Simulation summary

| Formula | Symmetry | Case | Functional | Remark | Result |
|---|---|---|---|---|---|
| rhodium aluminide | Pm-3m, No. 221 | He_i, another low site, He next to 1 Al, 1.05 Å from the nearest ideal Al site | DFT (r2SCAN) | rough, from a coarse k-mesh | trace of the relaxation volume tensor 9.7 Å3 |
| rhodium silicide | Pnma, No. 62 | S at a vacancy trap on the Si sublattice, S next to 6 Rh and 2 Si | DFT (r2SCAN) | rough, from a coarse k-mesh | trace of the relaxation volume tensor 1.6 Å3 |
| diamond cubic silicon | - | Sn_Si–Au_Si complex, in its lowest form at each charge | DD-r2SCAN | the spin is unsure | relaxation volume of the defect with charge -1, electron chemical potential at the VBM 13.4 Å3; charge-state -1 relaxation volume, Fermi level pinned to the conduction band edge 16.1 Å3; (dE_f/dε_∥)_min over orientations, (001) biaxial strain, tension positive, q = -1, EF = E_VBM -141 meV/%; biaxial strain coefficient of the defect formation energy ((001) plane, tensile positive), highest value over all orientations, charge state -1, Fermi energy at the valence-band edge -87 meV/%; strain sensitivity of the defect formation energy under [110] uniaxial tensile stress, signed minimum over orientations (q = -1, Fermi level at VBM) -111 meV/%; strain coefficient of the formation energy (tension positive) for uniaxial loading along [110] with free lateral relaxation, most positive over orientations, charge -1, Fermi level at EV 25 meV/% |
| 4H-SiC | P63mc | Al on Si's site next to Sc on Si's site, in its lowest form at each charge | DFT (r2SCAN) | the spin is unsure; not checked against measurements | relaxation volume ΔV_rel of the 0 charge state 12.6 Å3; strain derivative of the formation energy in charge state 0 under tensile biaxial strain in the (001) plane -367 meV/%; minimum ∂E_form/∂ε over orientations, uniaxial tension along [100] with lateral relaxation, charge state 0 -163 meV/%; strain sensitivity of the defect formation energy under [100] uniaxial tensile stress, signed maximum over orientations (q = 0) -139 meV/% |
| Ti2AlC | P63/mmc, No. 194 | F at a vacancy trap on the Ti sublattice, F next to 3 Ti, one Al atom moved from its own site to a site of Ti | DFT (r2SCAN) | rough, from a coarse k-mesh | trace of the relaxation volume tensor -2.2 Å3 |
| θ-alumina | - | Ca_i, in the lowest form on its migration path | DFT-PBEsol | not checked against measurements | relaxation volume of the defect with charge +2, electron chemical potential at the VBM 17.9 Å3; charge-state +2 relaxation volume, Fermi level pinned to the conduction band edge 32.2 Å3 |
| diamond-cubic germanium | - | Ag_Ge, in its lowest form at each charge | hybrid DFT (HSE06) | the spin is unsure | relaxation volume of the defect with charge +1, electron chemical potential at the VBM 5.6 Å3; charge-state +1 relaxation volume, Fermi level pinned to the conduction band edge 13.7 Å3; (dE_f/dε_∥)_min over orientations, (001) biaxial strain, tension positive, q = +1, EF = E_VBM -103 meV/%; biaxial strain coefficient of the defect formation energy ((001) plane, tensile positive), highest value over all orientations, charge state +1, Fermi energy at the valence-band edge 108 meV/%; strain sensitivity of the defect formation energy under [110] uniaxial tensile stress, signed minimum over orientations (q = +1, Fermi level at VBM) -50 meV/%; strain coefficient of the formation energy (tension positive) for uniaxial loading along [110] with free lateral relaxation, most positive over orientations, charge +1, Fermi level at EV 53 meV/% |
| zinc-blende InP | F-43m | Y on In's site next to a vacancy of In, in the lowest form on its migration path | DFT (r2SCAN) | a rival form or path lies close; an unsure charge correction; this method missed its lab check | relaxation volume of the defect with charge -3, electron chemical potential at the VBM -9.9 Å3; charge-state -3 relaxation volume, Fermi level pinned to the conduction band edge -50.9 Å3 |
| zinc-blende gallium arsenide | - | V_As–Zn_Ga complex, in its lowest form at each charge | DD-r2SCAN | - | relaxation volume ΔV_rel of the 0 charge state -10.0 Å3; minimum dE_f/dε over defect orientations for biaxial tensile strain in the (001) plane, charge state 0 25 meV/%; upper bound over defect orientations of the formation energy change per unit tensile biaxial strain in the (001) plane, defect charge 0 111 meV/%; minimum ∂E_form/∂ε over orientations, uniaxial tension along [110] with lateral relaxation, charge state 0 4 meV/%; strain sensitivity of the defect formation energy under [110] uniaxial tensile stress, signed maximum over orientations (q = 0) 105 meV/% |
| magnesium oxide | Fm-3m, No. 225 | Na_Mg–Ga_Mg complex, in its lowest form at each charge | hybrid DFT (HSE06) | not checked against measurements | relaxation volume ΔV_rel of the 0 charge state 3.4 Å3; minimum dE_f/dε over defect orientations for biaxial tensile strain in the (001) plane, charge state 0 -51 meV/%; upper bound over defect orientations of the formation energy change per unit tensile biaxial strain in the (001) plane, defect charge 0 -42 meV/%; minimum ∂E_form/∂ε over orientations, uniaxial tension along [110] with lateral relaxation, charge state 0 -27 meV/%; strain sensitivity of the defect formation energy under [110] uniaxial tensile stress, signed maximum over orientations (q = 0) -13 meV/% |
| m-hafnium oxide | - | Nb_Hf–In_Hf complex, in its lowest form at each charge | DFT (r2SCAN) | not checked against measurements | relaxation volume of the defect with charge -1, electron chemical potential at the VBM 3.4 Å3; charge-state -1 relaxation volume, Fermi level pinned to the conduction band edge 2.5 Å3 |
| CuAu-I ordered In0.5Ga0.5As | P-4m2, No. 115 | H_i–S_As complex, an ordered alloy, in its lowest form at each charge | hybrid DFT (HSE06) | the pair may not be bound; not checked against measurements | relaxation volume of the defect with charge +2, electron chemical potential at the VBM 15.2 Å3; charge-state +2 relaxation volume, Fermi level pinned to the conduction band edge 48.3 Å3; linear strain dependence of the formation energy under in-plane biaxial tension on (001), defect charge +2, Fermi level pinned at the valence band edge -149 meV/%; lower limit over orientations of the formation energy vs. tensile strain slope, [100] uniaxial stress in the tetragonal setting, charge +2, Fermi energy at the valence band edge -98 meV/%; strain coefficient of the formation energy (tension positive) for uniaxial loading along [100] of the tetragonal cell with free lateral relaxation, most positive over orientations, charge +2, Fermi level at EV -47 meV/% |
| alpha-quartz silica | - | H_i–Ga_Si complex, in its lowest form at each charge | hybrid DFT (HSE06) | the pair may not be bound; not checked against measurements | relaxation volume of the defect with charge -2, electron chemical potential at the VBM 22.4 Å3; charge-state -2 relaxation volume, Fermi level pinned to the conduction band edge -11.3 Å3; linear strain dependence of the formation energy under in-plane biaxial tension on (001), defect charge -2, Fermi level pinned at the valence band edge -101 meV/%; strain sensitivity of the defect formation energy under [100] uniaxial tensile stress, signed minimum over orientations (q = -2, Fermi level at VBM) -62 meV/%; strain coefficient of the formation energy (tension positive) for uniaxial loading along [100] with free lateral relaxation, most positive over orientations, charge -2, Fermi level at EV -42 meV/% |
| cubic Sc2O3 | Ia-3 | Ge on Sc's site next to a vacancy of Sc, in the lowest form on its migration path | DFT-PBEsol | a rival form or path lies close; not checked against measurements | relaxation volume of the defect with charge -2, electron chemical potential at the VBM 1.7 Å3; charge-state -2 relaxation volume, Fermi level pinned to the conduction band edge -0.3 Å3 |
| wurtzite AlN | P63mc | S on N's site next to a vacancy of Al, in its lowest form at each charge | DFT (r2SCAN) | not checked against measurements | relaxation volume of the defect with charge -1, electron chemical potential at the VBM 11.0 Å3; charge-state -1 relaxation volume, Fermi level pinned to the conduction band edge 4.2 Å3; linear strain dependence of the formation energy under in-plane biaxial tension on (001), defect charge -1, Fermi level pinned at the valence band edge -305 meV/%; strain sensitivity of the defect formation energy under [100] uniaxial tensile stress, signed minimum over orientations (q = -1, Fermi level at VBM) -125 meV/%; strain coefficient of the formation energy (tension positive) for uniaxial loading along [100] with free lateral relaxation, most positive over orientations, charge -1, Fermi level at EV -84 meV/% |
| CoSi | P213 | H migration by the interstitial mechanism, at the highest saddle for diffusion in three dimensions, H next to 1 Co and 2 Si | DFT (r2SCAN) | rough, from a coarse k-mesh | trace of the relaxation volume tensor 3.8 Å3 |
| wurtzite gallium nitride | - | H_i–Li_Ga complex, in its lowest form at each charge | hybrid DFT (HSE06) | not checked against measurements | relaxation volume of the defect with charge -1, electron chemical potential at the VBM 3.7 Å3; charge-state -1 relaxation volume, Fermi level pinned to the conduction band edge -2.4 Å3; linear strain dependence of the formation energy under in-plane biaxial tension on (001), defect charge -1, Fermi level pinned at the valence band edge -43 meV/%; first derivative of the defect formation energy with respect to tensile strain, [100] uniaxial stress, q = -1, Fermi level pinned at the top of the valence band -15 meV/% |
| disilicon dinitride oxide | Cmc21, No. 36 | V_N–C_N complex, in its lowest form at each charge | hybrid DFT (HSE06) | the pair may not be bound; not checked against measurements | relaxation volume of the defect with charge -2, electron chemical potential at the VBM 7.8 Å3; charge-state -2 relaxation volume, Fermi level pinned to the conduction band edge -10.7 Å3; linear strain dependence of the formation energy under in-plane biaxial tension on (001), defect charge -2, Fermi level pinned at the valence band edge 69 meV/%; first derivative of the defect formation energy with respect to tensile strain, [100] uniaxial stress, q = -2, Fermi level pinned at the top of the valence band -46 meV/% |
| HfZrO4 | Pc | Ga on Hf's site next to Y on Zr's site, an ordered alloy, in its lowest form at each charge | hybrid DFT (HSE06) | not checked against measurements | relaxation volume ΔV_rel of the 0 charge state 8.6 Å3; strain derivative of the formation energy in charge state 0 under tensile biaxial strain in the (001) plane -125 meV/%; ∂E_form/∂ε for [100] uniaxial loading with free lateral relaxation, tensile strain positive, charge 0 3 meV/% |
| cubic diamond (carbon) | - | V_C–S_C complex, in its lowest form at each charge | DD-r2SCAN | - | relaxation volume of the defect with charge -1, electron chemical potential at the VBM 2.8 Å3; charge-state -1 relaxation volume, Fermi level pinned to the conduction band edge 1.9 Å3; linear strain dependence of the formation energy under in-plane biaxial tension on (001), defect charge -1, Fermi level pinned at the valence band edge -146 meV/%; strain sensitivity of the defect formation energy under [110] uniaxial tensile stress, signed minimum over orientations (q = -1, Fermi level at VBM) -201 meV/%; strain coefficient of the formation energy (tension positive) for uniaxial loading along [110] with free lateral relaxation, most positive over orientations, charge -1, Fermi level at EV 57 meV/% |
| monoclinic gallium oxide | - | S_O–Fe_Ga complex, in its lowest form at each charge | DD-r2SCAN | not checked against measurements | relaxation volume of the defect with charge +2, electron chemical potential at the VBM 12.1 Å3; charge-state +2 relaxation volume, Fermi level pinned to the conduction band edge 26.5 Å3 |
| fluorite calcium fluoride | - | V_Ca–Y_Ca complex, in its lowest form at each charge | HSEsol | not checked against measurements | relaxation volume of the defect with charge -1, electron chemical potential at the VBM 10.5 Å3; charge-state -1 relaxation volume, Fermi level pinned to the conduction band edge -0.5 Å3; (dE_f/dε_∥)_min over orientations, (001) biaxial strain, tension positive, q = -1, EF = E_VBM -91 meV/%; biaxial strain coefficient of the defect formation energy ((001) plane, tensile positive), highest value over all orientations, charge state -1, Fermi energy at the valence-band edge -84 meV/%; strain sensitivity of the defect formation energy under [110] uniaxial tensile stress, signed minimum over orientations (q = -1, Fermi level at VBM) -28 meV/%; strain coefficient of the formation energy (tension positive) for uniaxial loading along [110] with free lateral relaxation, most positive over orientations, charge -1, Fermi level at EV -21 meV/% |
| zinc-blende GaP | F-43m | Cd on Ga's site next to Zn on Ga's site, in its lowest form at each charge | DD-r2SCAN | not checked against measurements | relaxation volume ΔV_rel of the 0 charge state 7.8 Å3; minimum dE_f/dε over defect orientations for biaxial tensile strain in the (001) plane, charge state 0 -78 meV/%; upper bound over defect orientations of the formation energy change per unit tensile biaxial strain in the (001) plane, defect charge 0 4 meV/%; minimum ∂E_form/∂ε over orientations, uniaxial tension along [110] with lateral relaxation, charge state 0 -68 meV/%; strain sensitivity of the defect formation energy under [110] uniaxial tensile stress, signed maximum over orientations (q = 0) 72 meV/% |
| cubic yttrium oxide | Ia-3, No. 206 | V_Y–Hf_Y complex, in its lowest form at each charge | DFT (r2SCAN) | not checked against measurements | relaxation volume of the defect with charge -2, electron chemical potential at the VBM 2.0 Å3; charge-state -2 relaxation volume, Fermi level pinned to the conduction band edge -6.7 Å3; (dE_f/dε_∥)_min over orientations, (001) biaxial strain, tension positive, q = -2, EF = E_VBM -50 meV/%; biaxial strain coefficient of the defect formation energy ((001) plane, tensile positive), highest value over all orientations, charge state -2, Fermi energy at the valence-band edge 9 meV/%; strain sensitivity of the defect formation energy under [110] uniaxial tensile stress, signed minimum over orientations (q = -2, Fermi level at VBM) -61 meV/%; strain coefficient of the formation energy (tension positive) for uniaxial loading along [110] with free lateral relaxation, most positive over orientations, charge -2, Fermi level at EV 50 meV/% |